{"compound": "Si2N2O", "space_group": "Cmc2_1", "system": "nickel-for-silicon substitution, charge 0, spin 2, about C1 symmetry, nucleus: Ni with 1 O at 1.77 Å and 3 N at 1.84 to 1.90 Å, part of the defect and with the most spin", "method": "HSE", "remark": "transition-metal guests' couplings missed their lab check; the orbital term is left out, and may be large", "⁶¹Ni anisotropic hyperfine coupling (A_∥ − A_iso)/2 [MHz]": 9.01}
{"compound": "c-BN", "system": "nickel-for-boron substitution, charge -1, spin 1, about Cs symmetry, nucleus: Ni with 4 N at 1.81 to 1.82 Å, part of the defect and with the most spin", "method": "PBEsol on HSE06 geometries", "remark": "transition-metal guests' couplings missed their lab check; the orbital term is left out, and may be large", "⁶¹Ni anisotropic hyperfine coupling (A_∥ − A_iso)/2 [MHz]": 20.8}